Calculated properties

We ran MACE-MPA-0 (machine-learned potential) on Cu2HgAl2S5 (Cc) and found that its transverse sound velocity vt of the polycrystalline aggregate is 2.198 km s⁻¹ and its elastic Debye temperature θD is 267.2 K.